Q: What does PBEsol give for trigonal Zr2NiAu3Al2 in P3m1?
A: The formation enthalpy is -0.62 eV atom⁻¹.

Task: estimate the LDA result for neutral interstitial F (F_i) in orthorhombic Zr2WMoS8 in Pmm2 (24-atom supercell, elemental reference states) (remark: doubtful: it includes the strain energy of another functional's geometry).
Answer: defect formation enthalpy ΔH_f -1.98 eV